Simulation summary

L12 ZrAl3, spin-orbit: if heavy by anisotropic Eliashberg theory in r2SCAN → anisotropic Migdal–Eliashberg critical temperature T_c (r²SCAN, SOC-corrected where applicable) 0.7 K
tetragonal MoNi5Cu2 (I4/mmm), spin-orbit: if heavy by anisotropic Eliashberg theory in r2SCAN → anisotropic Migdal–Eliashberg critical temperature T_c (r²SCAN, SOC-corrected where applicable) 0.0 K
ScPdGe (P-62m) by anisotropic Eliashberg theory in r2SCAN → anisotropic Migdal–Eliashberg critical temperature T_c (r²SCAN, SOC-corrected where applicable) 2.9 K
orthorhombic La2PdCu3 (Imm2), spin-orbit: if heavy by anisotropic Eliashberg theory in r2SCAN → anisotropic Migdal–Eliashberg critical temperature T_c (r²SCAN, SOC-corrected where applicable) 1.5 K
cubic Al12Si (Im-3) by anisotropic Eliashberg theory in r2SCAN → anisotropic Migdal–Eliashberg critical temperature T_c (r²SCAN, SOC-corrected where applicable) 1.9 K
tetragonal Sc3Mg2Zr (P4/mmm) by anisotropic Eliashberg theory in r2SCAN → anisotropic Migdal–Eliashberg critical temperature T_c (r²SCAN, SOC-corrected where applicable) 1.2 K
rhombohedral YZrN2 (R-3m), spin-orbit: if heavy by anisotropic Eliashberg theory in r2SCAN → anisotropic Migdal–Eliashberg critical temperature T_c (r²SCAN, SOC-corrected where applicable) 2.0 K
TiZnGa2 (P4/mmm) by anisotropic Eliashberg theory in r2SCAN → anisotropic Migdal–Eliashberg critical temperature T_c (r²SCAN, SOC-corrected where applicable) 0.0 K
tetragonal CaMg4Cd2 (P42/mnm) by anisotropic Eliashberg theory in r2SCAN → anisotropic Migdal–Eliashberg critical temperature T_c (r²SCAN, SOC-corrected where applicable) 0.3 K
trigonal TiNi3Al2 (P-3m1) by anisotropic Eliashberg theory in r2SCAN → anisotropic Migdal–Eliashberg critical temperature T_c (r²SCAN, SOC-corrected where applicable) 0.9 K
rhombohedral Sc2InS (R-3m) by anisotropic Eliashberg theory in r2SCAN → anisotropic Migdal–Eliashberg critical temperature T_c (r²SCAN, SOC-corrected where applicable) 0.0 K
MgZr3Zn4 (I4/mmm) by anisotropic Eliashberg theory in r2SCAN → anisotropic Migdal–Eliashberg critical temperature T_c (r²SCAN, SOC-corrected where applicable) 0.0 K